Computed values

Formula, System, Functional, Remark, "Core-level Zn 2p3/2 binding energy (from the vacuum level of the adsorbate-free surface, calibrated to one measured line) [eV]"
"InGaZnO4 (amorphous, bare surface)", "surface Zn atom (bonded to 4 O; 1.4 Å below the adsorbate-free surface's top heavy atom) beside reacted SiH2I2 (split into H2ISi (on O) and I (on Zn)), 0.86 nm⁻² coverage", PBEsol ΔSCF on r²SCAN+rVV10 geometries, "its lab check passed, but had no case like this; one small patch, and a learned potential made the glass; its calibration, in a metal, may not carry over; other products may be lower", 1027.19